crystal & space group & functional & bulk modulus K [GPa] & measured \\
\hline
Bi2 Sb1 Zr1 & Cmc2$_1$ & MACE-MPA-0 (machine-learned potential) & 71 & - \\
Hf5MnCo4 & P4/mmm & PET-OMat-S (machine-learned potential) & 147 & - \\
Ta6IrRh & Pm-3 & MACE-MPA-0 (machine-learned potential) & 302 & - \\
Mn2Co3In & Cmmm & PET-OMat-S (machine-learned potential) & 154 & - \\
Co5 Fe4 Pd4 & I4/m & PET-OMat-S (machine-learned potential) & 166 & - \\
Mg2HfAsO6 & R3 & SevenNet-0 (machine-learned potential) & 91 & - \\
Ir2 Ni1 W3 & P4/mmm & r2SCAN meta-GGA & 329 & - \\
Ga1 P1 Rh5 & P4/mmm & DFT (PBEsol) & 246 & - \\
Sb & Pm-3m & rev-vdW-DF2 & 51 & Sb (R-3m): bulk modulus = 38.3 GPa (298 K) \\
Sr2LuNbO6 & C2/m & DFT (PBEsol) & 152 & - \\
Mg1 Rh2 Si2 Zn3 & P3m1 & PET-OMat-S (machine-learned potential) & 116 & - \\
As4 Pt4 Zr3 & I-42m & DFT (PBEsol) & 128 & - \\